First-principles data

Ni3Cu3Sn2 (#187)
functional: PBE
density of states within about 0.2 eV of the Fermi energy: 0.519 states/eV per atom

LaPd3B (#221), external pressure of 8 GPa
functional: r2SCAN
density of states within about 0.2 eV of the Fermi energy: 0.818 states/eV per atom

Li2ScTiRh4 (#166)
functional: PBE
density of states within about 0.2 eV of the Fermi energy: 0.464 states/eV per atom

PdNiGeSi (Pmn21), -0.5% biaxial strain in the (100) plane
functional: PBE
density of states within about 0.2 eV of the Fermi energy: 0.326 states/eV per atom
elastic strain energy: 0.262 meV atom⁻¹
mean in-plane normal stress in the tension-positive convention: -0.506 GPa

PtNiGe (#156)
functional: WC
density of states within about 0.2 eV of the Fermi energy: 0.470 states/eV per atom

Co4Pd3Ni (#38), (001) biaxial strain, ε∥ = -3%, ε⊥ = 0
functional: WC
density of states within about 0.2 eV of the Fermi energy: 0.924 states/eV per atom
spin polarization near the Fermi level: -69.18 %
largest single-site spin moment (m_max): 1.778 Bohr magnetons

Ti2CN (R-3m), +6.75% shear strain between [0001] and [11-20]
functional: LDA
density of states within about 0.2 eV of the Fermi energy: 0.333 states/eV per atom
mean Fermi velocity ⟨vF⟩: 5.788 10⁵ m/s

TiNbO4 (#65), uniaxial [100] strain of -1.5%
functional: r2SCAN
density of states within about 0.2 eV of the Fermi energy: 0.575 states/eV per atom
elastic strain energy: 3.667 meV atom⁻¹
uniaxial normal stress (compression negative): -7.089 GPa